DFT results

monoclinic ordered In1.5Ga0.5NAs(0 1 0) surface (Cm, #8), 3.8 Å thick film | HSE06 | computed bandgap: 2.5 eV
rhombohedral Mg4Ag3Ge (R-3m, #166), neutral magnesium vacancy (V_Mg) (14-fold site), 32-atom cell, chemical potentials of the pure elements | r2SCAN | E_f: 1.2 eV
hexagonal Zr3Ru2NiGa3(10-10) surface (P-62m, #189), 18.4 Å thick film | optPBE-vdW | density of states N(E) averaged over approximately EF ± 0.2 eV: 0.676 states/eV per atom
SnGe3 (I-42d), Ga substituting for Sn, 1 in 8 | PBEsol | ΔE_sub: 0.0 eV
monoclinic GaAl6NP6 (Cm, #8), silicon-for-phosphorus substitution (Si_P) (site 5 of 6), 1 out of 18 | r2SCAN | lattice parameter a: 16.42 Å | b-axis lattice constant: 3.721 Å | unit-cell parameter c: 9.262 Å | ⟨d⟩ from the doped site to its 4 NNs: 2.405 Å | volume change per atom: 0.357 %
rhombohedral ordered PbSnSe0.5Te1.5 (R-3m, #166), neutral hydrogen interstitial (H_i), 32 atoms per supercell | WC | computed E_gap (HOMO-LUMO): 0.000 eV
B4As3P (P-43m) | PBEsol | polycrystalline Poisson's ratio ν (Hill average): 0.150 | calculated Vickers hardness (empirical relation): 20.53 GPa | vL (polycrystal): 8.337 km/s | polycrystalline transverse sound velocity: 5.350 km/s | Debye temperature (elastic): 742.8 K
Ti4NiZn (P4/mmm) | SG4 | density of states N(E) averaged over approximately EF ± 0.2 eV: 0.816 states/eV per atom
Pt2CuAl (P4/mmm), Si substituting for Al, 12.5% Si | PBEsol (remark: doubtful: the k-mesh, or the interpolation on it, may be too coarse) | density of states N(E) averaged over approximately EF ± 0.4 eV: 0.210 states/eV per atom
cubic Nb2Ru6B (Fm-3m, #225), titanium-for-niobium substitution (Ti_Nb), 1 out of 8 | optB86b-vdW (remark: doubtful: the average over energy may be far from the value at the Fermi level itself, and can even change the other way) | density of states N(E) averaged over approximately EF ± 0.4 eV: 0.785 states/eV per atom
hexagonal MgCdZnSe3 (P63mc, #186) | MACE-MPA-0 (machine-learned potential) | enthalpy of formation: -0.9 eV/atom
orthorhombic SnSi2Ge3(1 1 0) surface (Cmc21, #36), H-terminated 7.9 Å slab | LDA (remark: doubtful: it includes the strain energy of another functional's geometry) | γ (relative to bulk and molecular H2): 0.073 J m⁻²